When a Ga substitutional on Ge (Ga$_{Ge}$) (site 1 of 4) in Sn$_{3}$Ge$_{4}$SeTe$_{6}$ (space group Cm, #8) (1 in every 12 substituted) is calculated with AM05 (remark: doubtful: it includes the strain energy of another functional's geometry), the substitution energy E$_{sub}$ is 0.0 eV.
When a Si substitutional on Ga (Si$_{Ga}$) in InGaNSb (space group R3m, #160) (1 in every 7 substituted) is calculated with PBE, the substitution energy E$_{sub}$ is -0.1 eV.
When a Sn substitutional on Ga (Sn$_{Ga}$) in In$_{2}$GaAlAs$_{4}$ (space group Pmm2, #25) (1 in every 4 substituted) is calculated with LDA (remark: doubtful), the substitution energy E$_{sub}$ is 1.1 eV.
When a P substitutional on N (P$_{N}$) in BC$_{2}$N (space group P222$_{1}$, #17) (-0.8% biaxial strain in the (010) plane, 1/8 doping) is calculated with optB88-vdW (remark: doubtful: it includes the strain energy of another functional's geometry), the substitution energy E$_{sub}$ is 4.4 eV.
We ran LDA on a Ge substitutional on Ga (Ge$_{Ga}$) in GaAl$_{3}$N$_{4}$ (space group P3m1, #156) (1 in every 4 substituted) (remark: doubtful: it includes the strain energy of another functional's geometry) and found that its substitution energy E$_{sub}$ is 2.6 eV.
We ran r²SCAN on a N substitutional on S (N$_{S}$) (next to 2 Zn) in MgCd$_{2}$ZnS$_{2}$O$_{2}$ (space group Amm2, #38) (1 in every 8 substituted) (remark: doubtful: it includes the strain energy of another functional's geometry) and found that its substitution energy E$_{sub}$ is 4.2 eV.
We ran PBE+D3(BJ) on a P substitutional on S (P$_{S}$) (next to 3 Ta) in TaWS$_{4}$ (space group P-6m2, #187) (1 in every 16 substituted) and found that its substitution energy E$_{sub}$ is 2.2 eV.
When Sb substituting for Pb in PbGeO4 (space group Cmmm) (1 in 4) is calculated with PBE+D3 (remark: doubtful: it includes the strain energy of another functional's geometry), the substitution energy E$_{sub}$ is -1.3 eV.
When a Cl substitutional on Se (Cl$_{Se}$) in Mg$_{2}$SSe (space group P-4m2, #115) (1 in every 8 substituted) is calculated with BLYP+D3(BJ) (remark: doubtful: it includes the strain energy of another functional's geometry), the substitution energy E$_{sub}$ is 1.4 eV.
When P substituting for S in 2H-WS2 (space group P63/mmc) (under +2% of biaxial strain in the (0001) plane, 1 in 16) is calculated with r²SCAN (remark: doubtful: it includes the strain energy of another functional's geometry), the substitution energy E$_{sub}$ is 1.8 eV.
When Sb substituting for Ge (site 1 of 12) in Ge6Si (space group P1) (1 in 24) is calculated with MACE-MPA-0 (machine-learned potential), the substitution energy E$_{sub}$ is 0.5 eV.
We ran PBEsol on S substituting for Cl (site 3 of 3) in Cu4Cl3Br (space group P3m1) (1 in 12) and found that its substitution energy E$_{sub}$ is 0.2 eV.